compound & space group & theory & calculated E_g^dir [eV] \\
\hline
AgCuGaInTe4 & I-4 & r2SCAN & 0.54 \\